The band of the antisymmetric Si-C stretch of CH3 bonded to Si (mixed with the skeletal bend at Si bonded to two C and two O; rock of CH3 bonded to Si; one mode per cell) at the reacting site after the step O-H* + SiMe3(OEt) → O-SiMe2(OEt)* + CH4 on a-SiO2 (4.1 OH/nm²) (1.5 nm² supercell) was studied in rev-vdW-DF2 (remark: one small patch, and a learned potential made the glass; the product may have lower forms), where its average length of the bonds undergoing the stretching vibration equals 1.857 Å.
Within DFT-PBEsol, the band of the symmetric Ru-O stretch of OH bonded to three Ru (one mode per cell) at the reacting site after the step H2O → OH* + H* (H2O dissociates at a bond to H) on pristine Ru(0001) slab (1.0 nm² supercell) (remark: the product may have lower forms) is found to have an average length of the bonds undergoing the stretching vibration of 2.154 Å.
The band of the antisymmetric Hf-O stretch of O bonded to two Hf and Mo (mixed with the skeletal bend at Mo bonded to Cl and five O; skeletal bend at Hf bonded to seven O; one mode per cell) at the reacting site after the step O-H* + MoO2Cl2 → O-MoO2Cl* + HCl on hydroxylated m-HfO2(001) surface at a bridging OH coverage of 7.6 nm⁻² (1.1 nm² supercell) was studied in DFT-PBEsol (remark: the product may have lower forms), where its average length of the bonds undergoing the stretching vibration equals 2.047 Å.
Within DFT-PBEsol, the band of the symmetric N-C stretch of CH2 bonded to C and N (mixed with the C-C stretch of CH3 bonded to C; rock of CH3 bonded to C; the higher in wavenumber of 2 such; one mode per cell) at the reacting site after the step Si-H* + Hf(NEt2)4 → Si-Hf(NEt2)3* + HNEt2 on H–Si(100)(2×1) with one Si–H bond per dimer atom (1.2 nm² supercell) (remark: the product may have lower forms) is found to have an average length of the bonds undergoing the stretching vibration of 1.457 Å.